2H-MoSe2 (P63/mmc) doped on the Se site to Sb/(Sb + Se) = 6.25% (2.0×10²¹ cm⁻³), bulk layered structure, periodically repeated neutral impurities, r2SCAN+rVV10 lattice of the pure host, spin-orbit coupling not included
functional: HSE06 on r²SCAN+rVV10 geometries
remark: not checked against measurements; unreliable, as the coarse k-mesh may polarize the carriers falsely
valence-band-edge spin splitting ΔEv (minority − majority): 0.032 eV
spin splitting at the bottom of the conduction band (E_minority − E_majority): 0.066 eV